We ran PET-OMat-S (machine-learned potential) on NaBiS2 (space group No. 6) and found that its shear modulus (Hill average) is 13.11 GPa, its Young's modulus (Hill average) is 33.19 GPa, its Poisson's ratio (Hill average) is 0.266, its longitudinal speed of sound in a polycrystal is 2.906 km/s, its transverse speed of sound in a polycrystal is 1.641 km/s and its elastic Debye temperature is 185.2 K.
When RbAuH2 (space group No. 166) is calculated with HSE, the computed band gap is 4.14 eV.
When Ta8Al (space group No. 139) (+1% equibiaxial strain in (001)) is calculated with r²SCAN, the lowest optical phonon at the zone centre (negative if imaginary) is 60.77 cm⁻¹.
We ran r²SCAN on Ta2TiMo9 (space group Immm) and found that its density of states within about 0.4 eV of the Fermi level is 0.525 states/eV per atom, its highest zone-centre vibration of the computed cell is 284.0 cm⁻¹ and its energy of mixing from TiMo3 and TaMo3 in the Immm structure is -1.876 meV/atom.